DFT results

DFT (r2SCAN) gives Li4RhNbO6 (space group C2) an electron effective mass mn* (density of states) of 13 m_e, a conduction-band effective DOS at 300 K of 1.2e+21 cm⁻³, an energy offset of the second conduction band from the first of 0.03 eV, an effective mass of a hole (m*h) of 4.4 m_e, a mh* (DOS) of 4.8 m_e and an effective density of states at the valence band edge at 300 K of 2.7e+20 cm⁻³.
r2SCAN+rVV10 predicts that Rb2GeBr5Cl (space group I4mm) has an electron effective mass mn* (density of states) of 0.35 m_e, a conduction-band effective DOS at 300 K of 5.3e+18 cm⁻³, an energy offset of the second conduction band from the first of 4.42 eV, an effective mass of a hole (m*h) of 1.3 m_e, a mh* (DOS) of 2.6 m_e and an effective density of states at the valence band edge at 300 K of 1.1e+20 cm⁻³.
DFT (r2SCAN) predicts that antiperovskite Ca3SnO (space group Pm-3m) has an electron effective mass mn* (density of states) of 0.21 m_e, a conduction-band effective DOS at 300 K of 2.4e+18 cm⁻³, an energy offset of the second conduction band from the first of 0.00 eV, an effective mass of a hole (m*h) of 0.11 m_e, a mh* (DOS) of 0.29 m_e and an effective density of states at the valence band edge at 300 K of 4e+18 cm⁻³.
r2SCAN+rVV10 gives Mg2SeBr2 (space group P-3m1) an electron effective mass mn* (density of states) of 1.0 m_e, a conduction-band effective DOS at 300 K of 2.5e+19 cm⁻³, an energy offset of the second conduction band from the first of 1.71 eV, an effective mass of a hole (m*h) of 1.2 m_e, a mh* (DOS) of 3.6 m_e and an effective density of states at the valence band edge at 300 K of 1.7e+20 cm⁻³.
DFT (r2SCAN) predicts that WTa12O33 (space group C2) has an electron effective mass mn* (density of states) of 0.87 m_e, a conduction-band effective DOS at 300 K of 2e+19 cm⁻³, an energy offset of the second conduction band from the first of 0.11 eV, an effective mass of a hole (m*h) of 12 m_e, a mh* (DOS) of 8.2 m_e and an effective density of states at the valence band edge at 300 K of 5.9e+20 cm⁻³.
DFT (r2SCAN) gives PuSrO2Cl (space group P21/m) an electron effective mass mn* (density of states) of 6.8 m_e, a conduction-band effective DOS at 300 K of 4.4e+20 cm⁻³, a splitting between the lowest CB and the next like-spin CB of 0.20 eV, an opposite-spin CB edge relative to the overall CB minimum of 0.43 eV, an effective mass of a hole (m*h) of 48 m_e and a mh* (DOS) of 21 m_e.
r2SCAN+U predicts that CrZnTlF6 (space group P312) has an electron effective mass mn* (density of states) of 2.4 m_e, a conduction-band effective DOS at 300 K of 9.1e+19 cm⁻³, a splitting between the lowest CB and the next like-spin CB of 0.29 eV, an opposite-spin CB edge relative to the overall CB minimum of 0.93 eV, an effective mass of a hole (m*h) of 3.7 m_e and a mh* (DOS) of 3.5 m_e.
r2SCAN+rVV10 gives ZnCs2PH (space group P21/m) an electron effective mass mn* (density of states) of 1.1 m_e, a conduction-band effective DOS at 300 K of 3e+19 cm⁻³, an energy offset of the second conduction band from the first of 0.00 eV, an effective mass of a hole (m*h) of 2.1 m_e, a mh* (DOS) of 4.4 m_e and an effective density of states at the valence band edge at 300 K of 2.3e+20 cm⁻³.
DFT (r2SCAN) predicts that Pb3P6O6N8 (space group P-3) has an electron effective mass mn* (density of states) of 0.68 m_e, a conduction-band effective DOS at 300 K of 1.4e+19 cm⁻³, an energy offset of the second conduction band from the first of 1.20 eV, an effective mass of a hole (m*h) of 1.4 m_e, a mh* (DOS) of 2.7 m_e and an effective density of states at the valence band edge at 300 K of 1.1e+20 cm⁻³.
r2SCAN+rVV10 predicts that PuAgTe2 (space group P-421m) has an electron effective mass mn* (density of states) of 6.1 m_e, a conduction-band effective DOS at 300 K of 3.8e+20 cm⁻³, a splitting between the lowest CB and the next like-spin CB of 0.00 eV, an opposite-spin CB edge relative to the overall CB minimum of 0.87 eV, an effective mass of a hole (m*h) of 0.90 m_e and a mh* (DOS) of 1.8 m_e.
DFT (r2SCAN) predicts that Ni3Zr3Sb4 (space group I-43d) has an electron effective mass mn* (density of states) of 0.77 m_e, a conduction-band effective DOS at 300 K of 1.7e+19 cm⁻³, an energy offset of the second conduction band from the first of 0.00 eV, an effective mass of a hole (m*h) of 1.5 m_e, a mh* (DOS) of 8.9 m_e and an effective density of states at the valence band edge at 300 K of 6.7e+20 cm⁻³.
DFT (r2SCAN) predicts that Pd2Cm2O7 (space group Fd-3m) has an electron effective mass mn* (density of states) of 1.4 m_e, a conduction-band effective DOS at 300 K of 4.3e+19 cm⁻³, a splitting between the lowest CB and the next like-spin CB of 0.00 eV, an effective mass of a hole (m*h) of 1.9 m_e, a mh* (DOS) of 2.3 m_e and an effective density of states at the valence band edge at 300 K of 9e+19 cm⁻³.